First-principles data

Within optB88-vdW//rev-vdW-DF2, H loss from cyclo[CH₂CH₂CH₂CH₂CH₂]* to the surface, giving cyclo[CH₂CH₂CH₂CH₂CH]* + H*, on Mo(321) (remark: not checked against measurements) is found to have a reaction energy (each species adsorbed separately) of -0.97 eV.
one additional H atom incorporated in an amorphous Mo₂C matrix (averaged over cells, 50% occupancy of the most stable site in equilibrium with ideal H₂ gas) was studied in RPBE on rescaled r2SCAN geometries (remark: not checked against measurements; a learned potential made the glass), where its log10 of the gas pressure in bar (25 °C) equals 7.9, its log10 of the gas pressure in bar (100 °C) equals 7.6 and its log10 of the gas pressure in bar (400 °C) equals 7.3.
Within TASK, Ge_Zn with added H near the a-Al₂O₃/a-InGaZn₄O₇ interface (2.3 Å into the a-InGaZn₄O₇ from interface 1) (remark: one site in one model; shallow levels aren't counted; includes a wider rearrangement of the stack; its depth differs with its charge) is found to have a stable charge with the Fermi level at the VBM of amorphous InGaZn4O7 of 3 e and a stable charge with the Fermi level at the CBM of amorphous InGaZn4O7 of 1 e.
Within DFT (r2SCAN), (Be, Hf)-codoped w-AlN with Be on 25% and Hf on 25% of cation sites (0 GPa, Al₂₄Be₁₂Hf₁₂N₄₈ quasirandom supercell, single configuration) is found to have a longitudinal sound speed along c at open circuit of 7.18 km/s.
Within r2SCAN+rVV10, a free-standing (001) film of 6 cation layers cut from polar orthorhombic (Pca21) HfO2 (polar axis c, 1×2 cell, with 2 × (OH⁻ added on the positive face and H⁺ added on the negative face), doped with 2 Al for Hf and 1 O vacancy per 52 Å² cell, dopants in the outermost cation layer at the polarization's positive face) (remark: not checked against measurements; includes a lasting rearrangement of the host) is found to have a mean effective coordination number of Al of 4.75, a mean bond length of Al of 1.844 Å, a mean Bader charge of Al of 2.50 e, a shortest distance from Al to Al of 5.21 Å, a shortest distance from Al to O vacancy of 2.50 Å and a mean change in the bond vectors far from the dopants of 0.01 Å.
the reactant complex of the gas-phase ligand exchange TiCpCl3 + BH3 → TiHCpCl2 + BH2Cl (multiplicity = 1) was studied in ωB97X-D3(BJ), where its B-Cl distance (bond that the reaction forms) equals 2.21 Å and its B-Cl Mayer bond order (bond that the reaction forms) equals 0.43.
Nb_Li at the 180° (11-20) DW in R3c-LiNbO₃ (Y-wall, charge state +4, defect site (0.25, 0.25, 0.25) in rhombohedral coordinates of the non-polar reference structure, 82 Å² wall area per defect) was studied in r2SCAN+rVV10 (remark: not checked against measurements; a deeper place may be missing; uncorrected for its images' field, which can attract the wall), where its binding energy to the wall (positive if they attract) equals 0.081 eV.
Within r2SCAN+rVV10, single Cu atom on freestanding 1H-WSe₂ monolayer with two adjacent Se column vacancies (four Se atoms missing) (at its adsorption site) is found to have a Bader charge of Cu of 0.04 e, a Hirshfeld moment of Cu of 0.08 μB, a net spin moment of 1 μB, a shortest Cu-W distance of 2.56 Å and a shortest Cu-Se distance of 2.68 Å.
Within scalar-relativistic r2SCAN, an isolated pair of neutral I and Bi atoms (lowest electronic state found, classical scattering by the repulsive part of the potential, by centre-of-mass energy) (remark: not checked against measurements) is found to have a momentum-transfer cross section (at 100 eV) of 6.43 Å², a momentum-transfer cross section (at 300 eV) of 4.14 Å², a momentum-transfer cross section (at 1000 eV) of 2.40 Å² and a momentum-transfer cross section (at 3000 eV) of 1.33 Å².
one Na atom on suspended single-layer 1T-TiS₂ with a closest-spaced pair of V_S, one per face (at its adsorption site) was studied in r2SCAN+rVV10, where its Bader charge of Na equals 0.91 e, its shortest Na-S distance equals 2.80 Å and its shortest Na-Ti distance equals 3.52 Å.
The reaction OH* + PhPO3H2 → C6H6O3P* + H2O (PhPO3H2 = phenylphosphonic acid) on amorphous Al2O3 with 7.2 OH per nm² (1.11 nm² cell, gas at 10 Pa) was studied in transition-state theory on optB88-vdW//r2SCAN+rVV10 (remark: r2SCAN+rVV10 missed its lab check on sticking probabilities; includes a surface proton's move; one patch of a glass that a learned potential made; the slab has a lower form; with estimated vibrations), where its Arrhenius activation energy of the reaction from the adsorbed state (250 °C) equals 0.55 eV and its log10 of the rate constant of the reaction from the adsorbed state in s⁻¹ (250 °C) equals 8.9.
Within ωB97M(2)//PBE0-D3(BJ), the gas-phase reaction Ge(iBu)Cl3 → GeHCl3 + Me2C=CH2 (remark: not checked against measurements) is found to have a reaction enthalpy at 298 K of 126.4 kJ/mol.
a monolayer of NbOCl₂ isostructural with NbOI₂ (at -2% strain along the halogen-bridged axis with the other axis held, in a form with no polar shift, on the polar form's lattice) was studied in DFT-PBEsol (remark: not checked against measurements), where its energy relative to the polar form equals 37.27 meV per 8-atom cell.
Within RPBE-D3//r2SCAN+rVV10, CO adsorbed on Si-CH₃-terminated a-SiO₂ (4.1 Si-CH₃ nm⁻²) (adsorbed as the whole molecule, 0.69 per square nanometre) (remark: not checked against measurements; one small patch, and a learned potential made the glass) is found to have an adsorption energy (negative if bound) of -0.23 eV.
Within PBE0-D3(BJ)//ωB97X-D3(BJ), Br atom elimination from BClBr upon gas-phase electron capture to leave the BCl⁻ anion (remark: not checked against measurements) is found to have a thermochemical threshold energy at 0 K of 2.90 eV.
Within optB88-vdW//rev-vdW-DF2, *CH₂CHCHCHO → *CH₂CHCHCO + *H over Ir(211) (remark: not checked against measurements) is found to have a reaction energy (each species adsorbed separately) of 0.04 eV.
Within r2SCAN+rVV10, wurtzite ZnO with Ca on 25% of the cation sites ((0001) film at -3% biaxial strain, one quasi-random Zn36Ca12O48 cell, single domain) is found to have a clamped-ion piezoelectric constant e33 of -0.63 C/m², an internal-strain part of the piezoelectric constant e33 of 1.89 C/m² and a clamped-ion elastic constant C33 of 287 GPa.
Within ωB97M-V/C-PCM//B3LYP-D4, Si–O bond cleavage in Si(OH)₃-OSiH₃ (a cluster model of SiO₂) by HF together with H₃O⁺ in aqueous solution (associative mechanism, 3 additional explicit waters, preformed etchant complex at 1 mol/L) (remark: this method missed its lab check) is found to have a Gibbs energy of the product complex relative to the separated reactants (25 °C) of 13.9 kJ/mol.
A Zn atom (neighbours O at 1.85, 1.89 and 1.93 Å; nearest metal Ga at 3.00 Å; 3.32 Å from the defect) at an O vacancy (charge +2; the missing O was bonded to 1 Ga and 2 Zn; nearest metals Zn at 1.9 Å, Ga at 2.1 Å, Zn at 2.6 Å, Zn at 2.8 Å and Zn at 3.3 Å) in InGaZnO₄ in the amorphous state was studied in LAK ΔSCF on r2SCAN geometries (remark: not checked against measurements; a learned potential made the glass; without the cell's charged background, about 0.2 eV higher per unit of positive charge), where its core-level Zn 2p binding-energy shift (relative to its element's mean in the defect-free film) equals 0.31 eV.
Within r2SCAN-D4//PBE0-D3(BJ), the gas-phase reaction Al(N(CH3)2)2F → Al(N(CH3)2)2 + F (remark: not checked against measurements) is found to have a reaction enthalpy at 298 K of 648.2 kJ/mol.
Within r2SCAN+rVV10, wurtzite Al0.83Sc0.17N with Y on 16.7% of the cation sites (stress-free, one quasi-random Al32Sc8Y8N48 cell, single domain) (remark: this method missed its lab check) is found to have a piezoelectric constant d33 of 18.0 pm/V, a piezoelectric constant d31 of -7.1 pm/V, a piezoelectric constant d15 of -3.9 pm/V and a piezoelectric constant d33,f of a clamped film (along c) of 10.03 pm/V.
Within r2SCAN+rVV10, a vacancy of S in free-standing monolayer MoSSe (Janus 2H) (remark: not checked against measurements) is found to have a formation energy when neutral (from α-S) of 3.19 eV.
Within r2SCAN+rVV10, the reaction In* + 3 F* + Ga(NMe2)3(g) → In vacancy + InF2(NMe2)(g) + GaF(NMe2)2(g) at a top In atom (originally bonded to 6 F) on InF₃ (01-12) (1.17 nm² slab cell) (remark: this method missed its lab check on which materials etch) is found to have an overall reaction energy per atom removed of 4.72 eV.
ZnMe2 adsorbed on hydroxylated wurtzite ZnO(0001), with 5.6 bridging OH per nm² (coverage 0.92 per nm², reacted: split into ZnCH3 (on O) and CH3 (on Zn), 1 Zn-C bond opened) was studied in r2SCAN+rVV10 (remark: not checked against measurements; the slab has an unscreened polarization field; other products may be lower), where its reactive adsorption energy from the gas (negative if exothermic) equals -1.67 eV.